Calculated properties

formula; system; theory; remark; result
a free-standing (111) film of 3 cation layers cut from monoclinic (P21/c) ZrO2; in-plane lattice relaxed, with areas as cut, bare; one-shot HSE06 on r2SCAN+rVV10 orbitals and geometries; "not checked against measurements; the k-mesh can miss a band edge"; electron affinity (from the bulk band edge, mean of both faces) 2.66 eV
free-standing HfO₂ slab (parent phase: polar orthorhombic Pca21, orientation: (101), cation layers: 8); polar axis c, with 4 H2O taken up on each face and 1 × (H⁺ taken off on the positive face and H⁺ added on the negative face) per 36 Å² cell; one-shot HSE06 on r2SCAN+rVV10 orbitals and geometries; "not checked against measurements; some molecules are loosely bound and turn easily; sensitive to the arrangement of H; the k-mesh can miss a band edge"; "electron affinity (from the bulk band edge, polarization's positive face) 1.11 eV; electron affinity (from the bulk band edge, polarization's negative face) -0.49 eV"
unsupported 6-cation-layer Hf₀.₅Zr₀.₅O₂ (001) slab cleaved from the monoclinic P21/c phase; Hf and Zr in alternate planes, with 1 HCl taken up on each face per 27 Å² cell; HSE06 on r2SCAN+rVV10 geometries; "not checked against measurements; sensitive to the arrangement of H; the k-mesh can miss a band edge"; "electron affinity (from the bulk band edge, face with the higher vacuum level) 3.46 eV; electron affinity (from the bulk band edge, face with the lower vacuum level) 2.76 eV"
freestanding anatase-phase (I41/amd) TiO₂ nanosheet with (110) faces and 12 cation layers; with 1 H2O taken up on each face per 25 Å² cell; one-shot HSE06 on r2SCAN+rVV10 orbitals and geometries; "not checked against measurements; sensitive to the arrangement of H; one-shot gaps come out too wide in this compound; the k-mesh can miss a band edge"; "electron affinity (mean of both faces) 4.21 eV; calculated band gap (counting any surface states) 4.28 eV"